Calculated properties

Ni2AgIn4 (R-3m, #166)
functional: PBEsol
N(E) within ~0.2 eV of E_F: 0.474 states/eV per atom
G_H: 27.99 GPa
Young's modulus (Voigt–Reuss–Hill average): 75.76 GPa
single-crystal elastic constant C11: 113.7 GPa
single-crystal elastic constant C12: 71.93 GPa
single-crystal elastic constant C13: 69.67 GPa

alpha-Y2Si2O7 (P-1, #2), under uniaxial strain of -1% in the [001] direction
functional: PBEsol
E_strained − E_unstrained: 0.592 meV/atom
uniaxial stress (tension positive): -1.542 GPa

ZnO2 (Pa-3), +2% uniaxial strain along [110]
functional: DD-PBE0
absorption edge at α = 10 μm⁻¹: 5.294 eV
reflectance at 589 nm: 8.405 %
index of refraction n for 589 nm light: 1.817
absorption index k at 589 nm: 0.000
index of refraction n for 193 nm light: 1.996
absorption index k at 193 nm: 0.273

PbBeZn2S4 (P3m1), on the lattice of PbBeZn2Se4
functional: PBEsol
remark: doubtful: the gap is so narrow that the bands may be inverted
effective mass of electrons: 1.04 mₑ